[r²SCAN+rVV10] rhombohedral S6SnTe2 in #148: mass density = 4.05 g/cm³, energy relative to the most stable decomposition products = 40 meV atom⁻¹, crystal binding energy relative to isolated atoms = 3.13 eV atom⁻¹
[r2SCAN] Cu2ZnO4 in I41/a: mass density = 6.30 g/cm³, energy relative to the most stable decomposition products = 71 meV atom⁻¹, crystal binding energy relative to isolated atoms = 3.81 eV atom⁻¹
[r2SCAN] orthorhombic BaCuS3Sc in #63: mass density = 4.43 g/cm³, energy relative to the most stable decomposition products = -75 meV atom⁻¹, crystal binding energy relative to isolated atoms = 5.03 eV atom⁻¹
[r2SCAN] CaPtAl in Pnma: mass density = 7.29 g/cm³, energy relative to the most stable decomposition products = -17 meV atom⁻¹, crystal binding energy relative to isolated atoms = 4.82 eV atom⁻¹, density of states at the Fermi level = 0.42 per eV per atom
[r2SCAN] Mo2Mn4InAl in R-3m: mass density = 7.49 g/cm³, energy relative to the most stable decomposition products = 103 meV atom⁻¹, crystal binding energy relative to isolated atoms = 3.80 eV atom⁻¹, density of states at the Fermi level = 0.50 per eV per atom
[PBE] orthorhombic GeNiSc in #62: mass density = 6.21 g/cm³, crystal binding energy relative to isolated atoms = 5.02 eV atom⁻¹, density of states at the Fermi level = 0.48 per eV per atom
[r²SCAN+rVV10] RbAgLa2Se4 in R3m: mass density = 5.27 g/cm³, crystal binding energy relative to isolated atoms = 4.67 eV atom⁻¹
[r2SCAN] orthorhombic BeNiZr in #62: mass density = 6.50 g/cm³, energy relative to the most stable decomposition products = 16 meV atom⁻¹, crystal binding energy relative to isolated atoms = 5.10 eV atom⁻¹, density of states at the Fermi level = 0.65 per eV per atom
[r2SCAN] tetragonal B2Co5Ta3 in #127: mass density = 12.40 g/cm³, energy relative to the most stable decomposition products = 42 meV atom⁻¹, crystal binding energy relative to isolated atoms = 6.36 eV atom⁻¹, density of states at the Fermi level = 0.46 per eV per atom
[r²SCAN+D4] monoclinic Cl3GeH in #14: mass density = 2.33 g/cm³, energy relative to the most stable decomposition products = 5 meV atom⁻¹
[r2SCAN] tetragonal Au2Ge2La in #139, no spin: mass density = 10.75 g/cm³, crystal binding energy relative to isolated atoms = 4.35 eV atom⁻¹, density of states at the Fermi level = 0.27 per eV per atom
[r2SCAN] monoclinic LaB3O6 (lanthanum metaborate) in #4: mass density = 5.00 g/cm³, energy relative to the most stable decomposition products = 5 meV atom⁻¹, crystal binding energy relative to isolated atoms = 6.93 eV atom⁻¹ [measured: LaB3O6 (C2/c): density = 4.2 g/cm³ (single crystal, X-ray density, X-ray diffraction)]
[r2SCAN] monoclinic Be2Os2RuV3 in #5: mass density = 11.09 g/cm³, crystal binding energy relative to isolated atoms = 5.86 eV atom⁻¹, density of states at the Fermi level = 0.43 per eV per atom
[r2SCAN] tetragonal BeCO3 (beryllium carbonate) in #91: mass density = 2.27 g/cm³, crystal binding energy relative to isolated atoms = 6.05 eV atom⁻¹
[r²SCAN+U] tetragonal CoO4Ru in #109: mass density = 6.47 g/cm³, density of states at the Fermi level = 0.359 per eV per atom
[PBE] Ti5OsAs2 in I4/mcm: mass density = 7.43 g/cm³, energy relative to the most stable decomposition products = 145 meV atom⁻¹, crystal binding energy relative to isolated atoms = 5.76 eV atom⁻¹, density of states at the Fermi level = 1.26 per eV per atom